Within r2SCAN, Ir₃Ni₄ [Imm2] is found to have a cell volume per atom of 12.3 Å³ per atom.